Within HSE06-D3(BJ)//r²SCAN+rVV10, the reaction O-H* + HfCl4 → O-HfCl3* + HCl (first ligand exchange) on Ge(100)-(2×1):OH,H with one OH and one H per dimer and the OH groups aligned along one side of the row (1.28 nm² surface cell) (remark: not checked against measurements) is found to have an adsorption energy before reaction (negative if bound) of -1.77 eV, a reaction energy (from the separated reactants to the separated products) of -0.82 eV, a reaction energy (from the separated reactants to the adsorbed products, before desorption) of -0.94 eV and a desorption energy of the gaseous product of 0.12 eV.
Within r²SCAN+rVV10, a C atom (in CH3In; bonded to 3 H and In) of reacted InMe3 (split into CH3In (on Mo) and 2 × CH3 (on Mo)) on Mo(110), with half a layer of O in threefold hollows (2×1) (coverage 0.89 per nm²) (remark: other products may be lower) is found to have a bond length C-H of 1.09 Å, a bond length C-In of 2.14 Å and a height above the adsorbate-free surface's top heavy atom of 3.3 Å.
Within BEEF-vdW on rescaled rev-vdW-DF2 geometries, the Cu(100) slab with a single B-for-Cu substitution at 3.6 Å depth (remark: the same calculation in rev-vdW-DF2 missed its lab check on pure metals) is found to have a substitution energy (B taken from gaseous BH3 minus 3/2 H2, Cu returned to solid Cu) of 1.03 eV and a segregation energy (from the like site 5.4 Å deep, negative if this site is favored) of -0.01 eV.
the gas-phase reaction Hf(CH3O)3Cp + HOSiH2OSiH2OH → Hf(OSiH2OSiH2OH)(CH3O)2Cp + CH3OH (path: direct proton transfer from the second OH; second reactant: a molecular model of a pair of neighbouring silanols; surface modeled: silica) was studied in transition-state theory with Eckart tunneling on r²SCAN-D4//ωB97X-D3(BJ) (remark: not checked against measurements; overstated, as the saddle lies below the reactants), where its log10 of the rate constant in cm³ molecule⁻¹ s⁻¹ (100 °C, high-pressure limit) equals -10.9, its log10 of the rate constant in cm³ molecule⁻¹ s⁻¹ (200 °C, high-pressure limit) equals -12.5, its log10 of the rate constant in cm³ molecule⁻¹ s⁻¹ (300 °C, high-pressure limit) equals -13.5 and its log10 of the rate constant in cm³ molecule⁻¹ s⁻¹ (400 °C, high-pressure limit) equals -14.2.
the gas-phase dissociative electron attachment e⁻ + BeMe → Be + CH3⁻ was studied in ωB97M-V//ωB97X-D3(BJ) (remark: not checked against measurements), where its thermochemical threshold energy at 0 K equals 2.05 eV.
Within ωB97M-V//r²SCAN+rVV10, the reaction Hf(NEtMe)4 → HfC12H32N4(H)* (in which the surface's O-H bond parts, with what it took from the surface in brackets; Hf(NEtMe)4 = tetrakis(ethylmethylamido)hafnium) at a full inhibitor layer of (dimethylamino)trimethylsilane (bound by SiMe3(NMe2) + H* → SiC3H9* + C2H7N; 2.5 per nm²), less one molecule per cell, on amorphous HfO$_2$ surface with an OH density of 6.7 nm⁻² (1.19 nm² supercell) (remark: not checked against measurements; crowded by its periodic images; one patch of a glass that a learned potential made) is found to have an activation barrier (from the adsorbed state) of 0.92 eV.
The reaction Si* + F* + Ga(NMe2)3(g) → Si(NMe2)* + GaF(NMe2)2(g) at a top Si atom (originally bonded to 3 O and 1 F) on α-cristobalite SiO$_2$(101) with an F coverage of 4.9 nm⁻² (1.63 nm² surface cell) was studied in r²SCAN+rVV10 (remark: not checked against measurements), where its reaction energy of the ligand's uptake equals -0.04 eV.
gaseous AsFBr (name: bromofluoroarsenic) was studied in ωB97M-V without VV10//ωB97X-D3(BJ) (remark: not checked against measurements), where its mean static electronic polarizability equals 7.89 Å³.
A surface O atom (bonded to 2 Al, and to Hf of the adsorbate; 2.1 Å below the adsorbate-free surface's top heavy atom) beside intact adsorbed HfCl4 on amorphous Al$_2$O$_3$ with 7.2 F atoms/nm² (θ = 0.90 nm⁻²) was studied in HSE06 ΔSCF on r²SCAN+rVV10 geometries (remark: its lab check passed, but had no case like this; one small patch, and a learned potential made the glass; the surface is metastable, as it has a lower form; at best metastable, as a reacted form is lower), where its core-level O 1s binding energy (from the vacuum level of the adsorbate-free surface, calibrated to one measured line) equals 537.53 eV and its core-level O 1s binding-energy shift (relative to the substrate's own line) equals -0.19 eV.
oxygen vacancy in amorphous indium–gallium–zinc oxide (In:Ga:Zn atomic ratio 2:3:1) (E$_F$ = E$_{CBM}$, μ = ½E(O$_2$)) was studied in HISS (remark: a learned potential made the glass; not checked against measurements; some of its traps are shallow in r2SCAN, and may ionise in a larger cell), where its standard deviation over sites of the formation energy (charge 0) equals 0.51 eV.
The reaction N-H* + Ru(tmm)(CO)3 → N-Ru(CO)3(tmm·H)* (Ru(tmm)(CO)3 = tricarbonyl(trimethylenemethane)ruthenium) at a full inhibitor layer of acetic acid (bound by AcOH + NH2* → C2H3O2* + NH3; 4.3 per nm²) on amorphous Si3N4 with 4.3 NH2 and 4.3 NH per nm² (1.16 nm² cell) was studied in optB88-vdW//r²SCAN+rVV10 (remark: not checked against measurements; its edge-sharing tetrahedra may be unusually reactive; one patch of a glass that a learned potential made; other bonds change too; the slab has a lower form), where its transition-state energy (relative to the separated reactants) equals 1.88 eV, its activation barrier (from the adsorbed state) equals 2.70 eV, its shift of the transition-state energy by the inhibitor (inhibited less uninhibited surface, each at its best site) equals 1.75 eV and its reaction energy (from the separated reactants to the adsorbed products) equals 0.75 eV.
Within r²SCAN+rVV10, a freestanding ($\bar{1}$11)-oriented monoclinic ZrO$_2$ (P21/c) thin film with a thickness of 5 cation layers (both in-plane lattice parameters strained by -1.5%, bare faces) (remark: not checked against measurements) is found to have a mean bond length in cation layer 1 (counted from the surface, mean of both faces) of 2.111 Å, a mean bond length in cation layer 2 (counted from the surface, mean of both faces) of 2.132 Å and a mean bond length in cation layer 3 (counted from the surface, mean of both faces) of 2.132 Å.
Within ωB97X-D3(BJ), gaseous Cu(acac)(N2)⁻ (doublet, anion of: (acetylacetonato)(dinitrogen)copper) (remark: the ion is at best metastable) is found to have a Hirshfeld charge on the Cu atom of 0.29 e, a Hirshfeld charge on the acetylacetonato ligand of -0.64 e, a Hirshfeld charge on the dinitrogen ligand of -0.65 e, a Hirshfeld spin population on the Cu atom of 0.13, a Hirshfeld spin population on the acetylacetonato ligand of 0.02 and a Hirshfeld spin population on the dinitrogen ligand of 0.85.
Lithium at an interstitial site ($\mathrm{Li_{i}}$) in ZnInGaO$_4$ (indium gallium zinc oxide) [R3m, no. 160] (modeled as ordered, charge state q = +1) was studied in HSE06, where its distance from Li to O (the 3 nearest O) equals 1.96 Å, its stretching force constant between Li and O (the 3 nearest O) equals 1.3 eV/Å², its distance from Li to Zn (the 3 nearest Zn) equals 2.41 Å, its stretching force constant between Li and Zn (the 3 nearest Zn) equals 2.8 eV/Å², its distance from Li to O (the 4th to 6th nearest O) equals 2.58 Å and its stretching force constant between Li and O (the 4th to 6th nearest O) equals -1.1 eV/Å².
Within ωB97M-V//ωB97X-D3(BJ), the gas-phase dissociation ZnCl(Me-amd)⁺ → Zn(Me-amd) + Cl⁺ (Me-amd: N,N'-dimethylacetamidinato) (remark: not checked against measurements) is found to have a dissociation energy at 0 K of 9.86 eV.
An O atom (bonded to 4 In; 2.93 Å from the defect) at an O vacancy holding one H (charge +1; as H on metal; the missing O was bonded to 3 In and 1 Zn; nearest metals In at 2.0 Å, In at 2.2 Å, Zn at 2.2 Å, In at 2.7 Å and In at 3.5 Å) in amorphous 5:1:3 indium-gallium-zinc oxide was studied in r²SCAN (remark: such values missed their lab check; a learned potential made the glass), where its quadrupole coupling C_Q of ¹⁷O equals 3.16 MHz and its field-gradient asymmetry η equals 0.64.
wurtzite AlN with Zn on 8.33% of the cation sites and Sn on 8.33% of the cation sites (stress-free, one quasi-random Al40Zn4Sn4N48 cell) was studied in HSE06, where its static permittivity perpendicular to c (at fixed strain) equals 8.34 and its static permittivity along c (at fixed strain) equals 10.14.
Within r²SCAN on r²SCAN+rVV10 geometries, a substrate-free TiO$_2$ film (tetragonal rutile, P42/mnm) with (101) orientation and 7 layers of cations (clean slab) (remark: not checked against measurements) is found to have a surface energy (mean of both faces) of 1.26 J/m² and a magnitude of the difference between its faces' vacuum levels of 0.01 eV.
A random distribution of silicon vacancies in TiSi (titanium monosilicide) [Pnma, no. 62] (12.0 defects per 100 lattice sites, i.e. 24% of the Si sublattice) was studied in PBEsol (remark: the lattice partly rebuilt itself on relaxing; a cell changed shape, which a film might not allow; not fully relaxed), where its density of states at the Fermi level equals 0.85 states/(eV atom).
Within LAK on r²SCAN geometries, an O atom (bonded to 2 In and 1 Ga; 2.69 Å from the defect) at an O vacancy holding two H (charge 0; as two H on metals; the missing O was bonded to 3 In; nearest metals In at 1.7 Å, In at 2.3 Å, In at 2.3 Å, In at 3.1 Å and In at 3.6 Å) in amorphous In-Ga-Zn oxide (In:Ga:Zn = 10:1:1) (remark: such values missed their lab check; a learned potential made the glass) is found to have a quadrupole coupling C_Q of ¹⁷O of 3.90 MHz.
Within r²SCAN+rVV10, a regular Si-O bond near the interface of SiO2 on Si(001) (0.7 Å into the amorphous SiO2 from interface 1, total charge 0, reaction: among the atoms of Si-O + H2O, a step that breaks O-H and forms Si-O and O-H) (remark: one path at one site in one model; the reactants have a lower arrangement; not checked against measurements) is found to have an energy of the initial state relative to the neutral site alone and H2O in the gas of -0.05 eV.
Within HSE06 on r²SCAN+rVV10 geometries, polar orthorhombic (Pca21) ZrO2 with Y on 6.25% of the cation sites and compensating vacancies on 1.56% of the O sites ((001) film at -3% biaxial strain, one quasi-random Zr30Y2O63 cell, uniform polarization reversal with the polar and spacer layers swapping roles) is found to have a calculated band gap (at the transition state) of 5.04 eV.
B1-phase AlN with Zn occupying 6.25% and Mo occupying 2.08% of cation sites (fully relaxed Al$_{44}$Zn$_3$MoN$_{48}$ supercell, one special quasi-random structure) was studied in LDA (remark: the same calculation in HSE06 missed its lab check), where its calculated band gap (counting any defect levels) equals 0.77 eV.
A metal with a share of the trapped electrons at interstitial H (charge -1; with two electrons trapped on metals) in amorphous In-Ga-O with In:Ga = 1:5 was studied in r²SCAN (remark: such values missed their lab check; a learned potential made the glass; some sites include a lasting rearrangement of the glass; most sites are probably less stable than at charge +1), where its size of the quadrupole coupling C_Q of ⁷¹Ga (mean over 5 sites where that is Ga) equals 24.2 MHz, its size of the quadrupole coupling C_Q of ⁷¹Ga (lowest of 5 sites where that is Ga) equals 18.7 MHz, its size of the quadrupole coupling C_Q of ⁷¹Ga (highest of 5 sites where that is Ga) equals 32.6 MHz and its scatter (1σ) of the size of the quadrupole coupling C_Q of ⁷¹Ga (over 5 sites where that is Ga) equals 5.1 MHz.
Within r²SCAN, Al-doped polar orthorhombic ZrO$_2$ (Pca2₁) with Al on 6.25% of cation sites and charge-compensating vacancies on 1.56% of O sites (cell relaxed to zero stress, single Zr$_{30}$Al$_2$O$_{63}$ SQS, all units switched together through Pbcm, oxygen penetrating the cation planes) (remark: the same calculation in r2SCAN+rVV10 missed its lab check; real films switch at far lower fields) is found to have an intrinsic coercive field from the path's steepest slope (forward) of 16.5 MV/cm and an intrinsic coercive field from the path's steepest slope (backward) of 13.3 MV/cm.
an Al_Zr–V_O pair at the 180° domain wall lying in the (100) plane of the polar o-phase (Pca2₁) of ZrO$_2$ (with the tetragonal pattern reversed and the polar layers in register, charge +1, defect at (0, 0, 0) and (-0.25, -0.25, 0.25) of the non-polar parent's cell, 3-fold O site, one defect per 51 Å² of wall, wall moving with oxygen crossing the cation plane) was studied in r²SCAN on r²SCAN+rVV10 geometries (remark: not checked against measurements; the wall slides freely from some places; uncorrected for its images' field, which can attract the wall), where its highest overall climb for the wall to pass the defect (easier direction) equals 0.792 eV and its highest overall climb for the wall to pass the defect (harder direction) equals 0.985 eV.
Within ωB97M-V//ωB97X-D3(BJ), gaseous AlMe2(PH3)⁻ (anion of: dimethyl(phosphine)aluminium) is found to have a ground-state spin multiplicity of 1.
the gas-phase reaction Mo(CH2CHCH2)Cp(CO)2 → MoCp(CO)2 + CH2CHCH2 was studied in RPBE//PBE0-D3(BJ) (remark: not checked against measurements; a ground state's spin is unsure), where its reaction enthalpy at 298 K equals 265.6 kJ/mol.
Within r²SCAN, a Ga atom (bonded to 4 O; to 5 O without the defect; 2.91 Å from the defect) at interstitial H (charge -1; as H on metal; nearest metals Ga at 1.5 Å, Ga at 2.9 Å, Ga at 2.9 Å, Ga at 3.0 Å and Ga at 3.0 Å) in glassy Ga$_2$O$_3$ (remark: such values missed their lab check; a learned potential made the glass; usually not the lowest form at this charge; includes a lasting rearrangement of the glass) is found to have a quadrupole coupling C_Q of ⁷¹Ga of -23.5 MHz and a field-gradient asymmetry η of 0.86.
Within rev-vdW-DF2, iPrOH adsorbed on TiN(111), with a full layer of O in the places of the next N (not dissociated, surface concentration 1.08E14 cm-2) (remark: an idealized termination; a bond of the surface opens) is found to have a shortest bond from adsorbate O to surface Ti of 2.06 Å.
Within HSE06-D3//r²SCAN+rVV10, AsH$_3$ adsorbed on OH-terminated 4H-SiC(0001), with one OH on each top Si atom (not dissociated, surface concentration 1.02E14 cm-2) (remark: not checked against measurements; an idealized termination) is found to have an adsorption energy (negative if bound) of -0.26 eV.
the MoO + NH$_2$ dissociation channel of the isolated MoO(NH$_2$) molecule was studied in ωB97M-V//ωB97X-D3(BJ) (remark: not checked against measurements), where its bond dissociation energy at 0 K equals 4.01 eV.